Calculated properties

HSE06 gives Al2PSb [R3m] (at 3 GPa) a theoretical band gap of 1.0 eV.